Calculated properties

Calculations on an isolated Kr⁰–Rb⁰ atom pair (krypton projectile, rubidium target at rest, energies in the laboratory system, classical scattering by the repulsive branch of the lowest state identified) with scalar-relativistic r2SCAN (remark: not checked against measurements) yield a nuclear stopping power per unit atomic number density at 198 eV of 524 eV Å², a nuclear stopping power per unit atomic number density at 594 eV of 897 eV Å², a nuclear stopping power per unit atomic number density at 1980 eV of 1510 eV Å² and a nuclear stopping power per unit atomic number density at 5941 eV of 2380 eV Å².
With scalar-relativistic r2SCAN, we obtain for an isolated Cu⁰–Pt⁰ atom pair (copper projectile, platinum target at rest, energies in the laboratory system, classical scattering by the repulsive branch of the lowest state identified) (remark: not checked against measurements) a nuclear stopping power per unit atomic number density at 133 eV of 214 eV Å², a nuclear stopping power per unit atomic number density at 398 eV of 418 eV Å², a nuclear stopping power per unit atomic number density at 1326 eV of 801 eV Å² and a nuclear stopping power per unit atomic number density at 3977 eV of 1360 eV Å².
Calculations on an isolated Se⁰–Ru⁰ atom pair (selenium projectile, ruthenium target at rest, energies in the laboratory system, classical scattering by the repulsive branch of the lowest state identified) with scalar-relativistic r2SCAN (remark: not checked against measurements) yield a nuclear stopping power per unit atomic number density at 178 eV of 390 eV Å², a nuclear stopping power per unit atomic number density at 534 eV of 760 eV Å², a nuclear stopping power per unit atomic number density at 1781 eV of 1370 eV Å² and a nuclear stopping power per unit atomic number density at 5344 eV of 2180 eV Å².
With scalar-relativistic r2SCAN, we obtain for an isolated Sn⁰–Pt⁰ atom pair (tin projectile, platinum target at rest, energies in the laboratory system, classical scattering by the repulsive branch of the lowest state identified) (remark: not checked against measurements) a nuclear stopping power per unit atomic number density at 161 eV of 428 eV Å², a nuclear stopping power per unit atomic number density at 483 eV of 852 eV Å², a nuclear stopping power per unit atomic number density at 1609 eV of 1640 eV Å² and a nuclear stopping power per unit atomic number density at 4826 eV of 2770 eV Å².